First-principles data

r2SCAN predicts that the niobium ruthenium germanide Nb₃Ru₄Ge [R3̄m] has a spectral reflectance R(λ) at 450 nm of 56 %, a spectral reflectance R(λ) at 550 nm of 57 %, a spectral reflectance R(λ) at 633 nm of 58 % and a spectral reflectance R(λ) at 650 nm of 58 %.

HSE06 predicts that the erbium bismuth iodide ErBiI₆ [C2] (remark: 4f levels left out) has a calculated energy band gap of 3.47 eV.

GW (G0W0 from r2SCAN) gives Mg3HgS4 [P-43m] a calculated smallest direct gap of 3.64 eV, a renormalisation factor Z at the valence-band maximum of 0.77, a QP renormalization factor Z_CBM of 0.81, a calculated fundamental gap including spin–orbit effects of 3.62 eV and a calculated spin-orbit-corrected direct band-gap energy of 3.62 eV.

r2SCAN predicts that Y₄CNS₂ [P3̄m1] has a spectral reflectance R(λ) at 450 nm of 29 %, a spectral reflectance R(λ) at 550 nm of 28 %, a spectral reflectance R(λ) at 633 nm of 26 % and a spectral reflectance R(λ) at 650 nm of 26 %.

r2SCAN gives the calcium copper oxide CaCu₂O₂ [I4₁/amd] a ΔE(VB1–VB2) of 0.00 eV.

r2SCAN predicts that the Ca-Y-Ga compound CaYGa₆ [Pmm2] has a ⟨q_Bader⟩(Ca) of 1.33 e, a ⟨q_Bader⟩(Y) of 1.56 e and a ⟨q_Bader⟩(Ga) of -0.48 e.

r2SCAN+rVV10 predicts that YbPSe₄ [P1̄] has a NN P–Se separation of 2.19 Å and a NN Yb–Se separation of 2.84 Å.

r2SCAN gives Nb4VSn2 [R-3m] a color coordinate L* of 78, a colour parameter a* of 1, a yellowness (b*) of 3 and a colour coordinate C* (CIELAB) of 3.

r2SCAN gives Pr₃WO₆Cl₃ [P6₃/m] an effective mass of holes in the a–b plane of 5.9 mₑ and a c-axis hole effective mass of 0.98 mₑ.

r2SCAN gives Mn₃CoAsP₃ [Pm] an As quadrupolar coupling constant CQ (absolute value) of 81.1 MHz and a max. NQR freq. (As) of 43.0 MHz.

r2SCAN predicts that the thulium cobalt silicide Tm₂Co₃Si₅ [C2/c] has a single-crystal elastic constant C44 of 101 GPa, a single-crystal elastic constant C55 of 86.6 GPa, a single-crystal elastic constant C66 of 115 GPa, a single-crystal elastic constant C15 of 10.7 GPa, a single-crystal elastic constant C25 of 1.8 GPa and a single-crystal elastic constant C35 of 3.2 GPa.

r2SCAN predicts that the Nb-Rh-Sn compound NbRh₆Sn [P4/mmm] has a NN Nb–Rh separation of 2.71 Å, a minimum Rh–Rh interatomic distance of 2.71 Å and a NN Rh–Sn separation of 2.76 Å.

r2SCAN shifted to the HSE06 gap gives Pr₂Nb₂O₇Cl₂ [C2/m] a zero-frequency electronic refractive index of 2.14, an ε∞ of 4.59, an optical constant n at 589 nm of 2.20, a birefringence Δn at long wavelengths of 0.047, a Δn at 589 nm of 0.061 and an Abbe value of 27.

r2SCAN+rVV10 gives the rubidium nickel arsenide Rb₂NiAs₂ [Cmcm] a conduction-band density-of-states effective mass of 1.4 mₑ, an effective density of states for electrons at T = 300 K of 4.3e+19 cm⁻³, an E_CB2 − E_CB1 of 0.08 eV, a hole effective mass mp* of 2.1 mₑ, a hole density-of-states effective mass of 6.6 mₑ and an effective density of states in the valence band at 300 K of 4.2e+20 cm⁻³.

r2SCAN gives the Ti-Zn-Al compound Ti₃Zn₂Al₄ [C2/m] a ρλ figure of merit along the worst transport axis of 45.7 ×10⁻¹⁶ Ω m².

r2SCAN+U predicts that the magnesium iron aluminum oxide MgFeAlO₄ [Imma] has a Néel temperature TN of 20 K, a molecular-field ordering temperature of 37 K, a ΘCW of -109 K, a total magnon bandwidth W_mag of 7.3 meV, a speed of the fastest magnons of 3.0 km/s and a minimum spin-wave velocity of 0.65 km/s.

r2SCAN+U predicts that the lutetium plutonium oxide Lu₂PuO₆ [Immm] has an EFG Vzz (Lu) of 7.07 ×10²¹ V/m², an EFG asymmetry (Lu) of 0.71, a Lu quadrupolar coupling constant CQ (absolute value) of 596 MHz and a max. NQR freq. (Lu) of 121 MHz.

HSE06 predicts that the lithium barium copper oxide LiBa₂Cu₃O₆ [Fmmm] has a calculated smallest direct gap of 2.08 eV.

r2SCAN gives the Hf-Ru-Pt-Al compound HfRuPtAl [I4̄m2] an Al 3p orbital occupancy per atom of 2.2 and a band center ε_3p − EF of occupied Al states of -4.02 eV.

r2SCAN predicts that the Ca-Pt-Sn compound Ca₂Pt₂Sn₃ [C2/m] has a Pt 5d orbital occupancy per atom of 9.2, a band center ε_5d − EF of occupied Pt states of -3.57 eV, a Sn 5s orbital occupancy per atom of 1.5, a band center ε_5s − EF of occupied Sn states of -7.71 eV, a Sn 5p orbital occupancy per atom of 3.0 and a band center ε_5p − EF of occupied Sn states of -3.31 eV.

r2SCAN gives LuU₄O₄S₅ [I4/mmm] a magnetization M of 0.63 Bohr magnetons per atom.

r2SCAN gives W2Cr [Cmcm] an EFG Vzz (Cr) of -0.61 ×10²¹ V/m², an EFG asymmetry (Cr) of 0.66, a Cr quadrupolar coupling constant CQ (absolute value) of 2.22 MHz and a max. NQR freq. (Cr) of 1.19 MHz.

r2SCAN predicts that the iron cobalt ruthenium antimonide Fe₂CoRuSb₈ [P2/m] has an atomic volume of 20.7 Å³/atom.

r2SCAN gives the vanadium zinc nitride V₃Zn₃N [Fd3̄m] a color coordinate L* of 76, a colour parameter a* of 0.00, a yellowness (b*) of -1 and a colour coordinate C* (CIELAB) of 1.